Compound; Symmetry; Theory; Result
ordered Ga₀.₂₅Al₀.₇₅P; #25; PBEsol; "lattice parameter a 3.866 angstrom; unit-cell parameter b 7.732 angstrom; lattice constant c 5.456 angstrom; density ρ 2.796 g/cm3; average nearest-neighbor distance ⟨dNN⟩ 2.364 angstrom; minimum first-shell distance around Ga 2.362 angstrom"
NiAgSn2; P21/m; BLYP; average DOS within approximately ±0.2 eV of the Fermi level 0.381 states/eV per atom